Task: estimate the PBEsol result for Ti2TaCo3 (Cm) (-1.6% uniaxial strain along [001]).
Answer: near-Fermi-level density of states (DOS, window half-width ≈ 0.4 eV) 0.991 states/eV per atom, strain energy 1.076 meV atom⁻¹ and applied uniaxial stress (σ > 0 for tension) -1.575 GPa

Q: What does vdW-DF-cx give for trigonal Na4Ga4SSe7 (P3m1, no. 156)?
A: The near-Fermi-level density of states (DOS, window half-width ≈ 0.4 eV) is 0.809 states/eV per atom.

Task: estimate the LDA result for monoclinic TaNbTiVO8 (Cm, no. 8).
Answer: near-Fermi-level density of states (DOS, window half-width ≈ 0.4 eV) 0.410 states/eV per atom, spin polarisation of the electronic states near the Fermi level 48.07 % and largest on-site spin moment 1.281 μB

Q: What does rev-vdW-DF2 give for trigonal Ge3Si5C5Sn3 (P3m1, no. 156) (uniaxial strain ∥ [1-100]: +1%)?
A: The near-Fermi-level density of states (DOS, window half-width ≈ 0.4 eV) is 0.155 states/eV per atom, the strain energy is 0.438 meV atom⁻¹ and the applied uniaxial stress (σ > 0 for tension) is 1.193 GPa.

Task: estimate the LDA result for PtSTe (Cm) (-1.5% uniaxial strain along [010]).
Answer: near-Fermi-level density of states (DOS, window half-width ≈ 0.4 eV) 0.302 states/eV per atom

Q: What does optB88-vdW give for monoclinic WMo2ReS8 (Cm, no. 8) (uniaxial strain ∥ [010]: -1.5%)?
A: The near-Fermi-level density of states (DOS, window half-width ≈ 0.4 eV) is 0.229 states/eV per atom.

Q: What does r²SCAN give for orthorhombic Ba2SrPb3O9 (Cmmm, no. 65) (remark: doubtful)?
A: The near-Fermi-level density of states (DOS, window half-width ≈ 0.4 eV) is 0.068 states/eV per atom.

Task: estimate the rVV10 result for Ti2ZrVSe8 (P-3m1).
Answer: near-Fermi-level density of states (DOS, window half-width ≈ 0.4 eV) 0.434 states/eV per atom, spin polarisation of the electronic states near the Fermi level 35.51 % and largest on-site spin moment 1.185 μB

Q: What does PBEsol give for monoclinic Hf5N5O2 (C2/m, no. 12)?
A: The near-Fermi-level density of states (DOS, window half-width ≈ 0.4 eV) is 0.123 states/eV per atom.

Q: What does PBE give for rhombohedral Sr5Al9 (R-3m, no. 166)?
A: The near-Fermi-level density of states (DOS, window half-width ≈ 0.4 eV) is 0.457 states/eV per atom.

Task: estimate the PBEsol result for orthorhombic Fe2CoNi3B6 (Amm2, no. 38).
Answer: near-Fermi-level density of states (DOS, window half-width ≈ 0.4 eV) 0.483 states/eV per atom, spin polarisation of the electronic states near the Fermi level -10.40 % and largest on-site spin moment 1.008 μB

Q: What does PBEsol give for tetragonal CaMgTe2Se8 (I-4, no. 82) (under 4 GPa pressure)?
A: The near-Fermi-level density of states (DOS, window half-width ≈ 0.4 eV) is 0.428 states/eV per atom.